formula; functional; result
Pb (111)/Ti2N (101); r²SCAN+rVV10; "reversible work per unit area to separate the interface into two free surfaces 2.02 J/m2; metal–substrate work of adhesion W_a (not exceeding 2σ_metal) 0.93 J/m2; Young's contact angle 0 deg; interfacial distance 2.18 angstrom"
I-42d CuInTe2 (001) covered by P4/nmm PrOCl (001); r²SCAN+rVV10; "work per unit area to separate the interface into two free surfaces 0.18 J/m2; shortest nearest-neighbor distance across the interface 3.47 angstrom; dipole-induced potential shift at the interface -0.20 eV"